Calculated properties

Q: What does r2SCAN give for tetragonal Ir3PtGe4 (P4/mmm, No. 123)?
A: The E_f is 0.08 eV/atom.

Q: What does PBEsol give for monoclinic Si5GeS12 (C2, No. 5)?
A: The E_f is -0.63 eV/atom.

Q: What does PET-OMat-S (machine-learned potential) give for rhombohedral AgSn2Sb (R-3m, No. 166)?
A: The E_f is 0.05 eV/atom.

Q: What does PET-OMAD-S (machine-learned potential) give for monoclinic PdSe5 (P2/m, No. 10)?
A: The E_f is -0.14 eV/atom.